PW91 gives Pd₂SiGe (P2₁) (remark: doubtful: it includes the strain energy of another functional's geometry) a mixing energy relative to PdSi and PdGe in the P213 structure of -2.156 meV/atom.